Calculations on Fr3CuAg2Sb2 (space group C2/m, No. 12) with AM05 (remark: doubtful: it includes the strain energy of another functional's geometry) yield an enthalpy of mixing ΔH_mix from the R-3m end members Fr3Ag3Sb2 and Fr3Cu3Sb2 of -0.144 meV per atom.